Calculated properties

## surface reaction Ru(CH$_{2}$CHCHCH$_{2}$)(CO)$_{3}$_ads → Ru(CO)$_{3}$_ads + CH$_{2}$CHCHCH$_{2}$_ads over Ru(0001)
rev-vdW-DF2 results
remark: this method puts whole depositions too far uphill
energy change of the surface reaction, each species adsorbed on its own: -0.12 eV